DFT results

- α-Al2O3 [R-3c], F on O's site next to a vacancy of O, charge -1: r2SCAN (remark: leaves out electrons in basins with no nucleus) Q_Al (Bader, single atom at r = 1.3 Å from the defect centre) 2.03 e, Q_Al (Bader, single atom at r = 1.4 Å from the defect centre) 2.10 e, Q_O (Bader, single atom at r = 2.2 Å from the defect centre) -1.69 e, O Bader charge averaged over 2 atoms located 2.5 Å from the center of the defect -1.69 e, Q_Al (Bader, single atom at r = 2.6 Å from the defect centre) 2.52 e, Q_O (Bader, single atom at r = 2.9 Å from the defect centre) -1.65 e
- AlN(0001), with three F for every four top Al atoms, surface Al atom (bonded to F and 3 N; 1.7 Å below the adsorbate-free surface's top heavy atom) beside reacted AlMe2Cl (split into C2H6Al (on Al and F) and Cl (on Al)), coverage 1.00 per nm²: r2SCAN on r2SCAN+rVV10 geometries (remark: the slab has an unscreened polarization field; other products may be lower) Bader atomic charge q(Al) in the electronic ground state 2.43 e, Al Bader charge (core-hole state, incl. hole charge) 2.78 e